Simulation summary

SrSc2S4 (I422, No. 97) by PBEsol -> static εr 13.3
hexagonal germanium oxide, (0001) biaxial strain, ε = +1.5% by r2SCAN+D3(BJ) -> static εr 5.9; vs experiment: unstrained GeO2 (phase not stated): static permittivity 7.44 (in the basal plane, 298 K, infrared)
BaHBrCl (Pm, No. 6), (001) biaxial strain, ε = -1% by PBEsol -> static εr 8.6
strontium tin oxide (R-3, No. 148) by r2SCAN -> static εr 10.3; vs experiment: SrSnO3 (perovskite, Pnma): static permittivity 18 (ceramic, 293 K, at 1 MHz)
CsNbOBrCl3 (P1, No. 1) by PBEsol -> static εr 6.2
YAgSSe (Cmm2), +2.25% uniaxial strain along [010] by PBEsol (remark: doubtful) -> static εr 19.4
NaBa2AgBr6 (R3, No. 146), at a pressure of 1 GPa by r2SCAN -> static εr 7.4
Cs2NaGaBr6 (Fm-3m), on the lattice of Cs2NaInBr6 by r2SCAN -> static εr 10.6
NaBa4CuC2O10 (I-42m, No. 121), at a pressure of 3 GPa by r2SCAN -> static εr 11.9
Cs2La2SSe3 (P3m1, No. 156) by r2SCAN+D3(BJ) -> static εr 11.6
CuCNSe (P63mc, No. 186) by r2SCAN+D3(BJ) -> static εr 5.4
Sr2LuSbO6 (C2/m, No. 12) by r2SCAN -> static εr 18.3; vs experiment: Sr2LuSbO6 (cubic): static permittivity 11.3 (at 1 MHz)
AlGa2PAs2 (I-4m2, No. 119) by PBEsol (remark: doubtful) -> static εr 13.2
NaBC (P63/mmc, No. 194), (0001) biaxial strain, ε = -1.5% by r2SCAN+D3(BJ)-ATM (remark: doubtful) -> static εr 10.3
Cs2CaH4 (I4/mmm, No. 139) by PBEsol -> static εr 8.7
SrMg2As2O8 (R-3, No. 148) by PBEsol -> static εr 25.7
LiAg3TiSe4 (P-43m, No. 215) by LDA+U -> static εr 11.2
CaZn3O4 (P-43m, No. 215) by PBEsol -> static εr 9.2
Ag2AlBS4 (I-4, No. 82), (001) biaxial strain, ε = -1.5% by r2SCAN -> static εr 8.3
Na3WO3F3 (R3), +2.4% uniaxial strain along [0001] by PBEsol -> static εr 6.5
SrThCl6 (R-3, No. 148), under +0.75% shear between [11-20] and [0001] by PBEsol -> static εr 7.5
CaMgC3 (Pmn21, No. 31) by PBEsol -> static εr 12.8
BaCaAuBi (F-43m, No. 216) by PBEsol (remark: doubtful) -> static εr 49.3
MgSnSeO6 (P312, No. 149) by PBEsol -> static εr 11.6
MgCdO2 (R-3m, No. 166) by r2SCAN+D4 -> static εr 14.1
LaBi2O4Br (P4/mmm, No. 123) by PBEsol -> static εr 31.4
CsGaNH (P3m1, No. 156) by PBEsol -> static εr 11.9
Mg3PBr3 (Pm, No. 6) by PBEsol -> static εr 6.5
NaTe (P-1, No. 2) by PBEsol (remark: doubtful: two programs disagree under PBEsol) -> static εr 19.7
RbAg3Te2 (P-3m1, No. 164), (0001) biaxial strain, ε = +0.8% by r2SCAN+D4 -> static εr 7.0
KTl3F4 (Pm, No. 6) by r2SCAN -> static εr 20.0
KNaTl2Cl4 (P2/m, No. 10) by PBEsol -> static εr 14.3